Simulation summary

According to r2SCAN+U, BaCoTeO$_{6}$ (C2/c, #15) has a ΔE$_{f}$ of -1.70 eV/atom.
At the GGA-PBE level, KBa2Cu3As3 (P-62m) shows an atomic volume of 25.3 Å³/atom.